1. Fe₂Co₃Ge (P-3m1, trigonal), (10-12) face: r2SCAN electron work function 4.79 eV
2. WGe2 (P6222), (0001) surface: r2SCAN electron work function 4.35 eV
3. Eu₁₁Zn₆Sb₁₂ (C2/m, monoclinic), (20-1) face: r²SCAN+rVV10 electron work function 3.71 eV
4. Sr₂F₅ (Ibam, orthorhombic), (110) face: r²SCAN+rVV10 electron work function 7.06 eV
5. Hf2MoSi2 (P4/mbm), (301) surface: r2SCAN electron work function 4.24 eV
6. TiAuAl₂ (P4/mmm, tetragonal), (212) face: r2SCAN electron work function 4.31 eV
7. Mg₇Ag₂ (P-3m1, trigonal), (01-12) face: r2SCAN electron work function 3.63 eV
8. PrRhAl (Pnma), (100) surface: r2SCAN electron work function 2.68 eV